Simulation summary

band alignment (HSE06, as a correction to r2SCAN) predicts that the (010) surface of SrTa2O6 [Pbcn] (against: SiC) (remark: about 0.4 eV less on a face of like energy) has a HSE06 barrier height min(Φ$_{e}$, Φ$_{h}$) from SiC (cubic) for the most stable surface orientation of 1.82 eV.